| Crystal | System | Functional | Remark | n-type SBH difference between polarization states (away from minus toward the electrode) [eV] |
|---|---|---|---|---|
| a shorted capacitor of polar (Pca21) Hf0.5Zr0.5O2 (001) between Mo(110) electrodes | 8 cation planes thick, ordered alloy, bcc Mo strained to fit the film, abrupt single-domain model, polarization counted from cubic fluorite, with La in place of all the outermost cations and 1/2 O removed for each outermost cation at its top interface, at the bottom electrode | LDA on r²SCAN+rVV10 geometries | the same calculation in r2SCAN+rVV10 missed its lab check; includes any change in the interface's bonding | 0.10 |